First-principles data

Calculations on a wurtzite Al<sub>0.67</sub>Sc<sub>0.33</sub>N(0001) film sandwiched between two Mo(110) electrodes under short-circuit boundary conditions (8 cation planes thick, ordered alloy with zigzag chains of the rarer cation, bcc Mo strained to fit the film, single domain, with Ga in place of all the outermost cations at its top interface, at the top electrode) with PBEsol with a finer k-mesh on r²SCAN+rVV10 geometries (remark: the same calculation in r2SCAN+rVV10 missed its lab check; an interface reacted; includes any change in the interface's bonding) yield a ferroelectric modulation of the electron barrier height (polarisation away from minus towards the electrode) of -1.25 eV.
Calculations on an MFM capacitor at V = 0 (film: Pca21 HfO<sub>2</sub> (111), both electrodes: Ru (0001)) (6 cation planes thick, hcp Ru strained to fit the film, abrupt single-domain model, polarization counted from cubic fluorite, with 1/2 O removed and 1/2 F added for each outermost cation at its top interface, at the top electrode) with RPBE on r²SCAN+rVV10 geometries (remark: the same calculation in r2SCAN+rVV10 missed its lab check; includes any change in the interface's bonding) yield a ferroelectric modulation of the electron barrier height (polarisation away from minus towards the electrode) of -0.32 eV.